Crystal, Theory, Remark, "Defect segregation energy, E_seg, from the NiSi bulk to the boundary (negative for attraction) [eV]"
diffusion of the pair of substitutional W and a vacancy on Ni sites along the (011) twin boundary in MnP-type NiSi, RPBE, not checked against measurements, -0.44